Simulation summary

I12Mg3Sb2Sn3 [P3m1] by r2SCAN+rVV10 → bulk elastic modulus 17 GPa
BaNiAs2O7 [P21/c] by r2SCAN+U → theoretical density 4.75 g cm⁻³, E_hull (compound itself excluded from the hull) 18 meV per atom
Ba2MoO5 [Pna2_1] by HSE06 → theoretical direct gap E_g^dir 4.20 eV
InMgPt4 [I4/mmm], (001) surface plane by PBEsol → specific surface energy 1.05 J m⁻²
Ba12MoP11Sn3Zn [P1] by r2SCAN+rVV10 → bulk elastic modulus 38 GPa
Sc4Zr3WN8 [R-3m] by r2SCAN → average volume per atom 11.4 A^3/atom
willemite-type zinc orthogermanate by HSE06 → theoretical direct gap E_g^dir 4.05 eV, theoretical SOC-corrected band gap 4.04 eV, theoretical density 4.72 g cm⁻³, E_hull (compound itself excluded from the hull) -47 meV per atom [lab value: band gap 4.6 eV (willemite), band gap 4.9 eV (300 K), density 4.82 g/cm³ (hexagonal)]
Se4Y2Zn [R-3m], neutral missing selenium atom (VSe) by r2SCAN → vacancy-induced change in total magnetic moment 0.00 μ_B
As3SbSc4 [Pm-3m] by r2SCAN+rVV10 → bulk elastic modulus 87 GPa
Al23Mo5Ti4 [P4/mmm] by r2SCAN (remark: the magnetic order is undecided) → magnetic moment 0.00 μ_B/atom
Mo4Ni3O15 [P-1] by r2SCAN+U+rVV10 → bulk elastic modulus 116 GPa
FeTcTi2 [R-3m], (01-18) surface plane by r2SCAN → workfunction 4.58 eV
CoLa2LiO6 [R-3] by r2SCAN → theoretical density 6.58 g cm⁻³, cohesion energy 5.72 eV per atom
AlIrY [Pnma], (112) surface plane by r2SCAN → workfunction 3.68 eV
RuSe8Ti4 [P-3m1] by r2SCAN → shear modulus G 48 GPa, modulus of elasticity 117 GPa
CoCu6Ni8 [P-3m1] by r2SCAN → formation energy from the elements 0.01 eV per atom
ClF24Mo2P [Fm-3m] by HSE06 → theoretical E_g 0.10 eV
TiP (titanium monophosphide) [P6_3/mmc], (10-10) surface plane by r2SCAN → workfunction 4.42 eV
half-Heusler yttrium platinum antimonide, (100) surface plane by r2SCAN → r2SCAN E_ads(H2, molecular) -0.18 eV
Ca6KO17V4 [C2/m] by r2SCAN+U → theoretical density 2.97 g cm⁻³, E_hull (compound itself excluded from the hull) 97 meV per atom
Ag2BeSe4Sn [I-4], (110) surface plane by the study of adsorption in HSE06 (starting from r2SCAN+rVV10's structures) → E_ad of O using HSE06 1.27 eV, E_ad of S using HSE06 -0.08 eV, E_ads(O) − E_ads(S) (HSE06) 1.35 eV
HfO3Zn [R-3c] by HSE06 → magnetic moment 0.00 μ_B/atom
IrO6Sn2 [Pmma] by r2SCAN (remark: the magnetic order is undecided) → magnetic moment 0.00 μ_B/atom
Pt2Ta [Pnma], (103) surface plane by r2SCAN → workfunction 4.90 eV
chalcopyrite cadmium tin diarsenide by r2SCAN+rVV10 → average volume per atom 28.0 A^3/atom
Ba3VSe5 [I4/mcm] by r2SCAN+rVV10 → shear modulus G 16 GPa, modulus of elasticity 42 GPa
TlAg2Zn2(AsO4)3 [I41/acd] by HSE06 → theoretical E_g 1.28 eV
CuNaSe [P6_3/mmc] by r2SCAN → theoretical density 4.60 g cm⁻³, E_hull (compound itself excluded from the hull) 25 meV per atom, cohesion energy 3.23 eV per atom
SmZnAsO [P4/nmm] by r2SCAN → theoretical density 7.11 g cm⁻³, E_hull (compound itself excluded from the hull) -72 meV per atom
Cl2InTl [Amm2], (111) surface plane by r2SCAN+rVV10 → specific surface energy 0.21 J m⁻²
Be4PPd5 [Amm2] by r2SCAN → magnetic moment 0.00 μ_B/atom
CDy2F2 [R-3m] by r2SCAN+rVV10 → area fraction of {0001} facets in the Wulff shape 77 %